Simulation summary

Task: estimate the HSE06 result for BiSb [R3m].
Answer: lowest zone-center optical phonon frequency (negative if imaginary) 108.4 cm⁻¹

Q: What does PBEsol give for ordered Mg0.5Hg0.5S [Pmc21]?
A: The lowest zone-center optical phonon frequency (negative if imaginary) is 24.27 cm⁻¹.

Q: What does HSEsol give for BaWO3 [Pm-3m]?
A: The lowest zone-center optical phonon frequency (negative if imaginary) is 131.2 cm⁻¹.

Task: estimate the PET-OMAD-S (machine-learned potential) result for TiRuAl5 [P4/mmm].
Answer: lowest zone-center optical phonon frequency (negative if imaginary) 166.9 cm⁻¹